Simulation summary

compound  space group  system  theory  remark  result
m-HfO2  -  complex formed by In at the Hf position and Nb at the Hf position, net spin moment: 0 μB for charge 0, 1 μB for charge -1  r²SCAN  such barriers missed their lab check, and real ones can be far lower  Marcus barrier for electron capture in charge state 0 0.04 eV
2H-WSe2  P6_3/mmc  complex formed by Ta at the W position and H in an interstitial position, 2H, measured lattice constants, charge state 0, point group C2v  GGA-PBEsol  -  ⟨d(H–W)⟩ over 2 W neighbors of the defect H 1.896 Å
α-In2Se3-type monolayer of In2SeTe2 (Se-In-Te-In-Te from the bottom)  -  ref. polar phase with the 4-coordinated metal on the bottom, AbCaB stacking with both metals 6-coordinated and the central anion centred, fully relaxed lattice  DFT-LDA  not checked against measurements; rough, as the gap is nearly or fully closed; the gap closes away from the polar form, so it's sensitive to the k-mesh  energy relative to the polar phase -59.92 meV per 5-atom cell
β-Si3N4(0001) with 6.0 NH2 and 6.0 NH per nm², then modified (NH2 replaced by Cl: 0.7 per nm²)  -  recoil ejection of SiCl from the surface, kick along the outward normal to the group SiCl as a whole, which has 3 Si-N bonds to the surface and whose Si lies 2.30 Å below the highest atom, 1.50 nm² cell at 0 K, one trajectory after a recoil of 37.37 eV, the departing fragment being the kicked atoms with any ligands that hung on them, less any that have broken away  r2SCAN molecular dynamics  -  magnetization inside the outgoing fragment's atomic spheres at 39.71 fs 0.03 μB; magnetization inside the outgoing fragment's atomic spheres at 46.35 fs 0.04 μB; magnetization inside the outgoing fragment's atomic spheres at 54.13 fs 0.03 μB; magnetization inside the outgoing fragment's atomic spheres at 96.87 fs 0.58 μB